| crystal | space group | method | result |
|---|---|---|---|
| CsSc3Bi2Te2 | No. 156 | DFT (PBEsol) | net magnetic moment 0.00 μB/atom |
| GdAsP4 | No. 11 | DFT (r2SCAN) | volume 21.4 Å³/atom |